Computed values

r2SCAN meta-GGA gives Zr3Hf2MgN6 (C2/m, monoclinic) a volume of 11.6 Å³ per atom.
r2SCAN+rVV10 gives BiIn2Te (Cmcm, orthorhombic) a volume of 32.5 Å³ per atom.
r2SCAN meta-GGA predicts that Ba2PtGe (Amm2) has a volume of 31.9 Å³ per atom.
r2SCAN+rVV10 predicts that Ag2K3CsAs2 (Pm, monoclinic) has a volume of 30.8 Å³ per atom.